{"formula": "half-Heusler HoNiSb", "case": "electrons", "xc": "HSE06", "highest power factor over relaxation time (300 K) [×10¹⁰ W/(m K² s)]": 21, "highest power factor over relaxation time (600 K) [×10¹⁰ W/(m K² s)]": 53, "highest power factor over relaxation time (900 K) [×10¹⁰ W/(m K² s)]": 89}